Al diffusion along the coincidence interface of Cu(111) with N-terminated TiN(111), matched at 4:3 surface cells, rotated by 30°, TiN strained by -2.4% and -2.4% by PBEsol (remark: the same calculation in r2SCAN missed its lab check; an idealized interface) → relative stability of substitutional Al (energy above the lowest-energy Al state there) 0.00 eV, energy difference between the substitutional Al–vacancy pair on Cu sites and the most stable state of Al there 0.28 eV
Al diffusion along the Σ5 (310)[001] symmetric tilt grain boundary in fcc Cu by PBEsol (remark: the same calculation in r2SCAN missed its lab check) → relative stability of substitutional Al (energy above the lowest-energy Al state there) 0.00 eV, energy difference between the substitutional Al–vacancy pair on Cu sites and the most stable state of Al there 0.74 eV, excess energy of interstitial or interstitialcy Al over the most favorable Al state there 0.32 eV
Al diffusion along the coincidence interface of Cu(111) with N-terminated WC-type TaN(0001), 4:3 supercell match, relative rotation 30°, with the strain (-0.6% and -0.6%) applied to TaN by PBEsol (remark: the same calculation in r2SCAN missed its lab check; an idealized interface) → relative stability of substitutional Al (energy above the lowest-energy Al state there) 0.00 eV, energy difference between the substitutional Al–vacancy pair on Cu sites and the most stable state of Al there 0.29 eV